We ran ωB97X-D3(BJ) on the product complex of the gas-phase protolysis Rh(hfac)(CO)2 + H2O2 → Rh(OOH)(CO)2 + Hhfac (singlet; Hhfac: hexafluoroacetylacetone (enol), hfac: hexafluoroacetylacetonate) and found that its Rh–O separation for the bond that undergoes scission in the reaction is 3.29 angstrom, its MBO(Rh–O) for the bond broken during the reaction is 0.02, its H–O separation for the bond that undergoes scission in the reaction is 1.68 angstrom, its MBO(H–O) for the bond broken during the reaction is 0.13, its Rh-O internuclear distance for the bond formed in going from reactants to products is 1.99 angstrom and its Mayer bond order of the Rh–O bond formed in the reaction is 0.84.
We ran ωB97X-D3(BJ) on the gas-phase oxygen transfer Rh(hfac)(CO) + N2O → RhO(hfac)(CO) + N2 (hfac: hexafluoroacetylacetonate) and found that its new Rh–O bond length in the first product is 1.74 angstrom, its Mayer bond order of the new Rh-O bond in the first product is 1.59 and its charge on Rh in the first product from Hirshfeld population analysis is 0.41 e.
We ran ωB97X-D3(BJ) on the product complex of the gas-phase ligand exchange Rh(acac)(cod) + AlCl3 → Rh(cod)Cl + Al(acac)Cl2 (singlet; acac: acetylacetonate, cod: 1,5-cyclooctadiene) and found that its Rh–O separation for the bond that undergoes scission in the reaction is 4.54 angstrom, its MBO(Rh–O) for the bond broken during the reaction is 0.00, its Al–Cl separation for the bond that undergoes scission in the reaction is 2.34 angstrom, its MBO(Al–Cl) for the bond broken during the reaction is 0.57, its Rh-Cl internuclear distance for the bond formed in going from reactants to products is 2.38 angstrom and its Mayer bond order of the Rh–Cl bond formed in the reaction is 0.57.